First-principles data

1. Ba8Sc2Cr4Hf5Ge2V2O20 (P4/mmm): DFT-r2SCAN (remark: the magnetic order is undecided) maximum on-site magnetic moment 2.52 Bohr magnetons, spontaneous magnetization 0.11 T, unsigned degree of spin polarisation at EF 26 %
2. Co2PtCu2 (Pmma): DFT-r2SCAN (remark: the magnetic order is undecided) maximum on-site magnetic moment 2.05 Bohr magnetons, spontaneous magnetization 0.75 T, unsigned degree of spin polarisation at EF 52 %, energy of the lowest non-ferromagnetic order relative to the ferromagnetic state 0.0 meV per magnetic atom
3. La2CuTcO6 (P2_1/c): r2SCAN+U maximum on-site magnetic moment 1.59 Bohr magnetons, spontaneous magnetization 0.18 T
4. Fe11O16 (P-4m2): r2SCAN+U maximum on-site magnetic moment 3.90 Bohr magnetons, spontaneous magnetization 0.94 T, unsigned degree of spin polarisation at EF 100 %, energy of the lowest non-ferromagnetic order relative to the ferromagnetic state -169 meV per magnetic atom